Calculated properties

* calcium ferrite-type SrSc2O4: DFT-HSE06 calculated minimum direct band gap 5.170 eV
* PbC2N2S2 (space group P-1): r2SCAN+rVV10 calculated minimum direct band gap 3.295 eV
* NaLi3B2F10 (space group C2/m), biaxial ε∥ = +0.5%, (001) plane: HISS calculated minimum direct band gap 10.88 eV, total energy per atom referenced to zero strain 0.157 meV atom⁻¹, mean in-plane stress σ∥ (positive = tensile) 0.433 GPa
* SrMg2Se3 (space group Immm), on the lattice of CaMg2Se3: DD-r2SCANH calculated minimum direct band gap 3.693 eV